[r²SCAN] AgAuZn6 (space group No. 148): mean interband ε2 from 800 to 2500 nm = 34
[r²SCAN+rVV10] BaAuSb (space group No. 187): mean interband ε2 from 800 to 2500 nm = 7.4
[r²SCAN] Ta2FeCo3 (space group No. 166): mean interband ε2 from 800 to 2500 nm = 56
[r²SCAN] HfRh6Ge3P (space group No. 187): mean interband ε2 from 800 to 2500 nm = 23